Computed values

## Li4Ba2As3P (Amm2)
GGA-PBEsol results
isotropic shear modulus μ (Hill approximation): 37.02 GPa
aggregate Young's modulus Y (VRH): 86.29 GPa
highest phonon frequency at q = 0 for the cell used in the calculation: 387.6 cm^-1
formation energy referenced to the I4/mmm phases of Li2BaAs2 and Li2BaP2: 4.537 meV atom⁻¹
Voigt-Reuss-Hill Poisson ratio ν_VRH: 0.166
vL (polycrystal): 4.584 km s⁻¹

## YLuO3 (R-3)
MACE-MPA-0 (machine-learned potential) results
isotropic shear modulus μ (Hill approximation): 69.08 GPa
aggregate Young's modulus Y (VRH): 179.1 GPa
elastic stiffness constant C11: 263.2 GPa
elastic stiffness constant C12: 129.1 GPa
elastic stiffness constant C13: 90.36 GPa
elastic stiffness constant C33: 196.6 GPa

## AgInBi (F-43m)
PET-OMAD-S (machine-learned potential) results
isotropic shear modulus μ (Hill approximation): 2.23 GPa
aggregate Young's modulus Y (VRH): 6.60 GPa
elastic stiffness constant C11: 62.35 GPa
elastic stiffness constant C12: 52.76 GPa
elastic stiffness constant C44: 1.26 GPa
Voigt-Reuss-Hill Poisson ratio ν_VRH: 0.480

## Mg2Cd3S4Se (R3m)
PET-OMat-S (machine-learned potential) results
isotropic shear modulus μ (Hill approximation): 17.64 GPa
aggregate Young's modulus Y (VRH): 47.50 GPa
elastic stiffness constant C11: 80.18 GPa
elastic stiffness constant C12: 39.65 GPa
elastic stiffness constant C13: 34.38 GPa
elastic stiffness constant C33: 85.90 GPa